Calculated properties

r2SCAN meta-GGA predicts that In (indium) in R$\bar{3}$m has a formation energy of 0.00 eV/atom.
r2SCAN+rVV10 gives WOSe in Imm2 a formation energy of -1.27 eV/atom.
r2SCAN+U+rVV10 predicts that AgMnSbO$_{4}$F$_{2}$ in P2$_{1}$/c has a formation energy of -1.69 eV/atom.
r2SCAN meta-GGA predicts that NiAl$_{6}$ in P2/m (NSP calculation) has a formation energy of -0.17 eV/atom.
r2SCAN meta-GGA gives Pd$_{3}$C$_{2}$ in P$\bar{3}$1m a formation energy of 0.07 eV/atom.
r2SCAN meta-GGA predicts that GaNb$_{3}$N$_{6}$ in P$\bar{3}$m1 has a formation energy of -0.62 eV/atom.
r2SCAN meta-GGA gives CuZn3O3 in P3m1 a formation energy of -1.17 eV/atom.
LAK gives ordered SrMg$_{0.75}$Zn$_{1.25}$P$_{2}$ in P3m1 a formation energy of -0.95 eV/atom.